Calculated properties

[TASK] oxygen vacancy after N addition in the near-interface region of Al2O3 (amorphous) on In2O3(001) (bixbyite), depth in a-Al2O3 = 1.2 Å, relative to interface 1 (remark: one site in one model; the same calculation in HSE06 missed its lab check): +3/+2 transition level above the VBM of bixbyite In2O3 = 0.89 eV, +2/0 transition level above the VBM of bixbyite In2O3 = 1.21 eV, 0/-1 transition level above the VBM of bixbyite In2O3 = 1.91 eV